Simulation summary

formula & space group & theory & phonon-limited resistivity at 300 K [μΩ cm] \\
\hline
PrNiGa₂ & Cmmm & r2SCAN & 38 \\
ScFe₂ & Fd3̄m & PBEsol & 21 \\
Y3Mg3IrCuAl & P-6 & PBEsol + spin-orbit coupling & 68 \\
SrAlSi & P6̄m2 & r2SCAN & 51 \\
CaSb₂ & P2₁/m & r2SCAN & 170 \\
TaW & Cmmm & r2SCAN & 8 \\
YNi₁₂B₆ & R3̄m & r2SCAN & 24 \\
Y3RhIn5 & P-62m & r2SCAN & 27 \\